Simulation summary

beta-silicon nitride, Rh_{i}, charge -2, spin 1/2, about C3h symmetry, nucleus: Rh with 3 Si at 2.45 to 2.47 Å and 3 N at 2.55 to 2.58 Å, part of the defect and with the most spin by r2SCAN on HSE06 geometries (remark: transition-metal guests' couplings missed their lab check; this charge is never the stable one; the orbital term is left out, and may be large) => axial ¹⁰³Rh hyperfine coupling b (A∥ = a + 2b) 1.47 MHz